Simulation summary

gaseous Co(SiH3)(CO) (name: carbonyl(silyl)cobalt) was studied in ωB97M-V//ωB97X-D3(BJ) (remark: spin-contaminated), where its Co 3d share of the extra electron's orbital in the relaxed anion equals 69 %, its Co 4s share of the extra electron's orbital in the relaxed anion equals 27 % and its root-mean-square radius of the extra electron's orbital in the relaxed anion equals 1.3 Å.
gaseous CoF3 (name: cobalt trifluoride) was studied in ωB97M-V//ωB97X-D3(BJ), where its Co 3d share of the extra electron's orbital in the relaxed anion equals 89 %, its F 2p share of the extra electron's orbital in the relaxed anion equals 11 % and its root-mean-square radius of the extra electron's orbital in the relaxed anion equals 0.9 Å.
gaseous CoCl2 (name: cobalt dichloride) was studied in ωB97M-V//ωB97X-D3(BJ), where its Co 3d share of the extra electron's orbital in the relaxed anion equals 68 %, its Co 4s share of the extra electron's orbital in the relaxed anion equals 30 % and its root-mean-square radius of the extra electron's orbital in the relaxed anion equals 1.2 Å.
gaseous CoMe(CO)3 (name: tricarbonyl(methyl)cobalt) was studied in ωB97M-V//ωB97X-D3(BJ), where its Co 3d share of the extra electron's orbital in the relaxed anion equals 70 %, its C 2p share of the extra electron's orbital in the relaxed anion equals 13 %, its O 2p share of the extra electron's orbital in the relaxed anion equals 7 %, its C 2s share of the extra electron's orbital in the relaxed anion equals 4 % and its root-mean-square radius of the extra electron's orbital in the relaxed anion equals 1.4 Å.
Within ωB97M-V//ωB97X-D3(BJ), gaseous Co(SiH3)(CO)3 (name: tricarbonyl(silyl)cobalt) is found to have a Co 3d share of the extra electron's orbital in the relaxed anion of 30 %, a C 2p share of the extra electron's orbital in the relaxed anion of 25 %, a Si 3p share of the extra electron's orbital in the relaxed anion of 14 %, a O 2p share of the extra electron's orbital in the relaxed anion of 12 %, a Co 4s share of the extra electron's orbital in the relaxed anion of 7 % and a Si 3s share of the extra electron's orbital in the relaxed anion of 4 %.
Within ωB97M-V//ωB97X-D3(BJ), gaseous Co(acac)2 (name: bis(acetylacetonato)cobalt) (remark: a ground state's spin is unsure) is found to have a Co 3d share of the extra electron's orbital in the relaxed anion of 88 %, a Co 4s share of the extra electron's orbital in the relaxed anion of 9 % and a root-mean-square radius of the extra electron's orbital in the relaxed anion of 1.1 Å.
Within ωB97M-V//ωB97X-D3(BJ), gaseous CoCp(N2) (name: (cyclopentadienyl)(dinitrogen)cobalt) (remark: spin-contaminated) is found to have a Co 3d share of the extra electron's orbital in the relaxed anion of 84 %, a N 2p share of the extra electron's orbital in the relaxed anion of 10 % and a root-mean-square radius of the extra electron's orbital in the relaxed anion of 1.2 Å.
Within ωB97M-V//ωB97X-D3(BJ), gaseous Co(CO)2(NO) (name: dicarbonyl(nitrosyl)cobalt) (remark: spin-contaminated) is found to have a Co 3d share of the extra electron's orbital in the relaxed anion of 87 %, a Co 4s share of the extra electron's orbital in the relaxed anion of 11 % and a root-mean-square radius of the extra electron's orbital in the relaxed anion of 1.0 Å.
gaseous CoF(CO) (name: carbonylfluorocobalt) was studied in ωB97M-V//ωB97X-D3(BJ) (remark: spin-contaminated), where its Co 3d share of the extra electron's orbital in the relaxed anion equals 58 %, its Co 4s share of the extra electron's orbital in the relaxed anion equals 39 % and its root-mean-square radius of the extra electron's orbital in the relaxed anion equals 1.4 Å.
gaseous Co(SiCl3)(CO)4 (name: tetracarbonyl(trichlorosilyl)cobalt) was studied in ωB97M-V//ωB97X-D3(BJ), where its Co 3d share of the extra electron's orbital in the relaxed anion equals 31 %, its C 2p share of the extra electron's orbital in the relaxed anion equals 24 %, its O 2p share of the extra electron's orbital in the relaxed anion equals 14 %, its C 2s share of the extra electron's orbital in the relaxed anion equals 10 %, its Si 3s share of the extra electron's orbital in the relaxed anion equals 8 % and its Cl 3p share of the extra electron's orbital in the relaxed anion equals 5 %.
Within ωB97M-V//ωB97X-D3(BJ), gaseous CoFCl2 (name: dichlorofluorocobalt) is found to have a Co 3d share of the extra electron's orbital in the relaxed anion of 84 %, a Cl 3p share of the extra electron's orbital in the relaxed anion of 14 % and a root-mean-square radius of the extra electron's orbital in the relaxed anion of 1.2 Å.